PBEsol on HSE06 geometries gives the complex formed by a Cd-on-Ga substitution and a Mn-on-Ga substitution (CdGa–MnGa) in gallium(III) nitride (charge -1, spin 2, about Cs symmetry) a total cadmium spin population of 0.00 electrons, a total gallium spin population of 0.15 electrons, a total manganese spin population of 3.54 electrons and a total nitrogen spin population of 0.30 electrons.